Q: What does DFT (r2SCAN) give for YRhH6 (R-3m)?
A: The average volume per atom is 8.2 Å^3/atom.

Task: estimate the mBEEF result for SrAuAl$_2$Ge (I4mm).
Answer: average volume per atom 20.8 Å^3/atom

Q: What does GFN1-xTB (tight binding) give for WSSe (P3m1) (remark: doubtful: it relaxed to a cell whose proportions differ from the given one's by over 8%)?
A: The average volume per atom is 17.7 Å^3/atom.

Q: What does DFT (PBEsol) give for WMo$_2$CrC$_4$ (Cm)?
A: The average volume per atom is 9.7 Å^3/atom.